First-principles data

We ran HSE06 on SnSeS (space group Pc) (2 + 2 superlattice) and found that its hole mass (harmonic mean over directions) is 0.755 m_e.
We ran LDA on RbKH2S2O6 (space group P-1) (2 + 2 superlattice) (remark: doubtful: it includes the strain energy of another functional's geometry) and found that its formation energy is -1.78 eV per atom.
When KAu2As (space group I-42d) is calculated with PET-OMat-S (machine-learned potential), the bulk modulus is 24 GPa.
When LiCuAl2Se4 (space group I-4) is calculated with PBEsol, the volume is 22.1 Å³ per atom.